Calculated properties

Calculations on the reaction O-H* + Ru(EtCp)(dmpd) → O-Ru(EtCp)* + Hdmpd (Ru(EtCp)(dmpd) = (2,4-dimethylpentadienyl)(ethylcyclopentadienyl)ruthenium) on methylated amorphous SiO2 (a model of SiOCH), with 2.8 Si-CH3 and 1.4 OH per nm² (1.45 nm² cell, gas at 10 Pa) with transition-state theory on HSE06-D3(BJ)//r²SCAN+rVV10 (remark: not checked against measurements; one patch of a glass that a learned potential made; the slab may have a lower form) yield an Arrhenius activation energy for desorption of the gaseous product at 250 °C of 1.54 eV and a 250 °C desorption rate constant of the gaseous product, as log10(k/s⁻¹) of 4.9.
Calculations on the reaction [C2H6N]* + Mo(PhEt)2 → [C2H6N]Mo(PhEt)* + PhEt (Mo(PhEt)2 = bis(ethylbenzene)molybdenum) at a full inhibitor layer of bis(dimethylamino)dimethylsilane (bound by SiMe2(NMe2)2 → SiC4H12N* + C2H6N*; 1.1 per nm²), less one molecule per cell, on clean (100) surface of TiN (1.78 nm² supercell) with optB88-vdW//r²SCAN+rVV10 (remark: not checked against measurements; from a constrained structure, not a true saddle; its electronic state is in doubt; the true top may be higher) yield an Ea from the adsorbed state of 2.16 eV.
Calculations on the reaction [C2H5O]* + Ru(EtCp)2 → EtCp* + [C2H5O]Ru(EtCp) (Ru(EtCp)2 = bis(ethylcyclopentadienyl)ruthenium) at a full inhibitor layer of ethanol (bound by EtOH + OH* → C2H5O* + H2O; 5.6 per nm²) on Cu2O(100) with 5.6 bridging OH/nm² (model of native copper oxide) (A = 1.43 nm², P = 10 Pa) with transition-state theory on r²SCAN+rVV10 (remark: not checked against measurements; from a constrained structure, not a true saddle; with estimated vibrations) yield an activation energy for reaction out of the adsorbed state from the Arrhenius equation at 250 °C of 5.52 eV, a log₁₀ of the Arrhenius prefactor for the surface reaction starting from the adsorbed state, in s⁻¹, at 250 °C of 14.0, a log10 of the rate constant from the adsorbed state in s⁻¹ at 250 °C of -39.1 and a log10 of the reaction probability per impingement at T = 250 °C of -53.1.
With scalar-relativistic r²SCAN, we obtain for a two-atom system of uncharged Mn and Ta in free space (unrestricted formalism, lowest electronic state obtained) a number of spin-up minus spin-down electrons with the atoms 1.4 Å apart of 0.00, a number of spin-up minus spin-down electrons with the atoms 1.5 Å apart of 0.00 and a number of spin-up minus spin-down electrons with the atoms 1.6 Å apart of 0.00.
With LAK on r²SCAN geometries, we obtain for an O atom (bonded to 4 In at 2.05 to 2.28 Å) in amorphous In-Ga-Zn-O (In:Ga:Zn = 1:2:1) (no defects, quench #3) (remark: such values missed their lab check; a learned potential made the glass) a ¹⁷O quadrupolar coupling constant C_Q of 1.78 MHz.
Calculations on the reaction N-SiH2Cl* + NH2 → N-SiHCl* + NH3 (hydrogen abstraction by a radical; following N-H* + SiH2Cl2 → N-SiH2Cl* + HCl; the grafted Si is bonded to one NH of the surface) on β-Si3N4(0001) with 6.0 NH2 and 6.0 NH per nm² (1.50 nm² cell) with HSE06-D3(BJ)//r²SCAN+rVV10 with a ωB97M-V cluster correction (remark: not checked against measurements; no other adsorption site was searched) yield a pre-reaction adsorption energy (negative = energetically favorable) of -0.21 eV.
With HSE06-D3//r²SCAN+rVV10, we obtain for O3 adsorbed on aminated monoclinic HfO2(001), with 3.8 bridging NH2 and 3.8 bridging OH per nm² (coverage 0.95 per nm², intact) (remark: not checked against measurements; the surface is metastable, as it has a lower form; at best metastable, as a reacted form is lower in r2SCAN+rVV10; a bond of the surface opens) an energy of adsorption, negative when adsorption is favorable of -1.23 eV.
With DFT-PBEsol, we obtain for wurtzite AlN co-doped with Ca (16.7% of cation sites) and Ti (16.7% of cation sites) ((0001)-oriented film at -2% biaxial strain, single Al32Ca8Ti8N48 special quasirandom structure) (remark: not checked against measurements) an a lattice parameter of 3.190 Å and a unit-cell parameter c of 5.189 Å.
With ωB97M-V//ωB97X-D3(BJ), we obtain for dissociative electron ionisation of an isolated CF molecule into C⁺, neutral F and 2 outgoing electrons (remark: not checked against measurements) a 0 K thermochemical threshold energy of 17.04 eV.
With PBEsol on r²SCAN+rVV10 geometries, we obtain for titanium substituted on the hafnium site at the 180° domain wall on (100) in ferroelectric Pca2_1 Hf0.5Zr0.5O2 (with the tetragonal pattern reversed and the polar layers in register, cations ordered in planes that alternate along c, charge 0, defect at (0, 0, 0) of the non-polar parent's cell, one defect per 51 Å² of wall) (remark: not checked against measurements; the wall slides freely from some places; the wall is held partway through a step, so it depends on the defects' spacing) a domain-wall binding energy of the defect (positive = bound) of 0.122 eV.
Calculations on the aqueous oxidation of the Si-Si bond of Si(SiH3)2(OH)-SiH3 (a cluster model of silicon) by H2O2 (1 further explicit water, etchant at 1 mol/L, multistep oxidation) with DLPNO-CCSD(T)/CBS//B3LYP-D4 plus ωB97M-V/SMD solvation (remark: this method missed its lab check; the change with temperature is unreliable) yield a base-10 logarithm of the per-bond Eyring rate in s⁻¹ at 80 °C and an etchant concentration of 1 mol L⁻¹ of -7.5.
Calculations on Ta(110)-supported Al6 cluster (minimum-energy surface-parallel geometry) with r²SCAN+rVV10 yield a shortest Al-Al internuclear distance in the cluster of 2.69 Å, a min. distance to a surface tantalum atom of 2.68 Å, a net Bader charge of the cluster of 0.14 e, a Σm_Hirshfeld over the cluster atoms (spin only) of 0.0 Bohr magnetons and an energy to detach the cluster from the support with its shape held frozen (positive if bound) of 15.11 eV.
Calculations on interstitial H in amorphous In-Ga-Zn oxide (In:Ga:Zn = 3:1:1) with HSE06 (relaxed in HSE06) (remark: a learned potential made the glass; not checked against measurements; the RPA puts such levels lower in energy; some of its traps are shallow in r2SCAN, and may ionise in a larger cell) yield a σ[ε(+1/-1)], site-to-site of 0.20 eV and a std. dev. of ε(+1/-1) across sites, each charge state taken after any hop to lower energy of 0.20 eV.
With r²SCAN+rVV10, we obtain for one Cu atom on suspended single-layer h-BN with a 21.8° tilt GB made of 5-7 rings, B-B bonded (remark: this method missed its lab check) a depth of the deepest binding site below the free-atom energy (positive if bound) of 1.20 eV, a penetration transition-state energy vs. free atom of 1.99 eV, an E_f at the lowest-energy site (μ_Cu = bulk Cu) of 2.94 eV, a relative energy of the pass-through transition state (zero: Cu atom in its bulk) of 6.13 eV, an energy relative to an adatom on the pristine sheet at its deepest site of -0.62 eV and a transition-state energy for passing through the sheet, relative to an adatom on the pristine sheet of 2.57 eV.
With rev-vdW-DF2//r²SCAN+rVV10, we obtain for HBr adsorbed on chlorinated rutile TiO2(110), with 2.6 terminal Cl and 2.6 bridging Cl per nm² (coverage 0.87 per nm², reacted: split into Br (on Ti) and H (on O), 1 Br-H bond opened) (remark: not checked against measurements; depends on the slab's thickness; other products may be lower) a reactive adsorption energy from the gas (negative if exothermic) of -0.98 eV.
With r²SCAN molecular dynamics, we obtain for one impact of a neutral 25 eV He atom on (100)-oriented Si slab with a 2×1 reconstruction and every dimer atom singly terminated by H (incident along the normal, on a line that passes 1.92 Å from Si 1.2 Å below the top and 0.14 Å from Si 2.5 Å below the top, slab at 0 K, at the moment of the greatest force on the projectile) (remark: the pseudopotentials make the closest collision's repulsion too low; one trajectory, not a mean) a net force on the projectile of 78.5 eV/Å, an instantaneous distance of the projectile from the nearest silicon atom of 0.81 Å, a height of the topmost host atom minus that of the projectile of 1.69 Å and a kinetic energy E_kin of the bombarding particle of 1.17 eV.
Calculations on the aqueous conversion of [Cu(CO3)(H2O)4] (distorted octahedral, doublet, ligand bound by 2 O) to [Cu(CO3)(H2O)3] (square pyramidal, doublet, ligand bound by 2 O) (balanced by liquid water; ligand, in any protonation state: carbonate) with PBE0-D3(BJ)/SMD//B3LYP-D4 with no outer waters (remark: not checked against measurements) yield a standard Gibbs energy change (ΔG°, 25 °C) of -9.7 kJ/mol.
With r²SCAN+rVV10, we obtain for Pca2₁ HfO2 with 6.25% La on cation sites, compensated by vacancies on 1.56% of O sites ((001)-oriented film at -2% biaxial strain, single Hf30La2O63 special quasirandom structure) a mean Bader charge on La atoms of 2.13 e, a mean Bader charge on Hf atoms of 2.72 e and a mean Bader charge on O atoms of -1.36 e.
Calculations on Pd_Si–V_Si defect complex in palladium monosilicide (Pnma) with DFT-r2SCAN (remark: not checked against measurements; a lower path may exist) yield a migration volume ΔVm along [001] of -2.1 Å3, an effective attempt frequency from the Vineyard formula, c direction of 500 THz and an absolute value of the imaginary vibrational frequency at the transition state for the jump along the c axis of 1.4 THz.
With RPBE//r²SCAN+rVV10, we obtain for the reaction Cl* → Cl(g) (desorption of a radical) at a surface As atom on otherwise clean GaAs(001)-c(4×4)β (a neighbouring As bears nothing, the dimer is the middle one of its block, 1.28 nm² cell) (remark: not checked against measurements; the surface rearranged as it relaxed) a desorption energy, ΔE_des of 1.56 eV.
Calculations on the etch step XeF2(g) → F (on 1 Al) + XeF (on 1 Ni) (XeF2 breaking its Xe-F bond) on adsorbate-free NiAl(110) (0.92 nm² surface cell) with r²SCAN+rVV10 yield a zero-point correction to ΔEr, infinitely separated reactants to product of -0.01 eV.
Calculations on As on Te's site in α-GeTe (R3m) (with the pure elements as reservoirs) with r²SCAN+rVV10 with HSE06 band edges (remark: not checked against measurements) yield an E_form (EF at midgap) of 0.19 eV and an equilibrium charge state for a mid-gap Fermi level of -1 e.
Calculations on polar orthorhombic (Pca21) Hf0.5Zr0.5O2 with Ni on 6.25% of the cation sites and compensating vacancies on 3.12% of the O sites (stress-free, one quasi-random Hf15Zr15Ni2O62 cell, uniform polarization reversal through the tetragonal structure) with DFT-r2SCAN (remark: not checked against measurements; the tetragonal structure is distorted) yield a ΔE between final and initial polarization states, E_final − E_initial, with dopants kept on their original sites of 9.5 meV per formula unit and a spontaneous polarisation along c, taken as half the switched charge of 43.7 μC/cm².
With r²SCAN+rVV10, we obtain for lanthanum-doped ZrO2, monoclinic P21/c polymorph, 6.25% cation-site substitution, 1.56% of O sites vacant as compensation (epitaxial constraint: polar phase (001), biaxial strain -3%, orientation of lowest energy for this phase, 1 SQS, Zr30La2O63) an average Z*_Born(La) of 4.37 e, an average Z*_Born(Zr) of 5.30 e and an average Z*_Born(O) of -2.66 e.
Calculations on the reaction Al-O + H2 → Al-H + H-O of one molecule with one Al-O bond in glassy Al2O3 (one bond selected for low ETS, r = 1.72 Å, CN(attacked Al) = 4 O, CN(leaving O) = 3 Al, θ(Al–O–Al) = 127° and 148° relative to the bond) with r²SCAN on r²SCAN+rVV10 geometries (remark: not checked against measurements; a learned potential made the glass; other bonds change too; the search is unsure in glasses with a metal; includes a lasting rearrangement of the glass) yield an insertion energy of the intact molecule from the gas phase to a site beside the bond in the empty glass of 0.41 eV.
With DFT-r2SCAN, we obtain for an In atom (bonded to 5 O and 1 H; to 6 O without the defect; 2.07 Å from the defect) at an O vacancy holding two H (charge +2; as one H on metal and a hydroxyl; the missing O was bonded to 2 In and 2 Zn; nearest metals Zn at 1.9 Å, In at 2.2 Å, In at 2.2 Å, Zn at 2.6 Å and Zn at 3.5 Å) in amorphous In-Ga-Zn-O (In:Ga:Zn = 2:1:1) (remark: not checked against measurements; a learned potential made the glass; without the cell's charged background, about 0.2 eV higher per unit of positive charge; with the core hole its sign may differ) an In 1s binding energy shift in the initial-state approximation, relative to the In mean in the pristine film of 0.51 eV and an In 1s binding energy shift without final-state effects, relative to the same atom in the absence of the defect of 0.47 eV.
With a collision-limit estimate on r²SCAN-D4//PBE0-D3(BJ), we obtain for the gas-phase reaction Cu(nacnac)(PH3) → Cu(nacnac) + PH3 (nacnac: N,N'-dimethyl-2,4-pentanediiminato) (remark: not checked against measurements) an upper-limit estimate of log10(k∞ / s⁻¹) at T = 200 °C of 2.5, an upper-limit estimate of log10(k∞ / s⁻¹) at T = 300 °C of 5.0 and an upper-limit estimate of log10(k∞ / s⁻¹) at T = 400 °C of 6.8.
Calculations on the gas-phase reaction BH2(OtBu) → BH + tBuOH with r²SCAN-D4//PBE0-D3(BJ) (remark: not checked against measurements; the saddle lies below the separated products) yield a HTS − H_reactants at 298 K, single step of 435.7 kJ/mol.
Calculations on wurtzite Ga0.815Sc0.185N, 180° domain wall, (10-10) wall plane (IDB* zigzag inversion boundary, a single random decoration of 216 lattice sites) with LDA on r²SCAN+rVV10 geometries (remark: not checked against measurements) yield a wall energy of 254 mJ/m² and a mean Eb for domain wall motion by one step, wall kept flat of 433 mJ/m².
Calculations on the gas-phase dissociation Mo(NtBu)2H⁺ → Mo(NtBu)2 + H⁺ with ωB97M-V//ωB97X-D3(BJ) (remark: not checked against measurements; a ground state's spin is unsure) yield a 0 K dissociation energy of 9.95 eV.
With r²SCAN+rVV10, we obtain for one Ir atom on free-standing pristine monolayer 1H-WSe2, at 6% biaxial tension (where it lands) a net Bader charge of Ir of -0.37 e, a Hirshfeld spin population of Ir, N↑ − N↓ of 0.23 Bohr magnetons, a net magnetic moment (spin) of 1 Bohr magnetons, a minimum Ir–W separation of 2.26 Å and a minimum Ir–Se separation of 2.40 Å.
Calculations on the reaction H* + H* → H2(g) (recombinative desorption) at neighbouring atoms of two dimers in one row (Si-H and Si-H) on otherwise clean Si0.25Ge0.75(001)-2×1, strained to the lattice of Si (−3.0%) (2.36 nm² cell) with r²SCAN+rVV10 (remark: one random arrangement of the alloy) yield a zero-point correction to the activation barrier of -0.10 eV.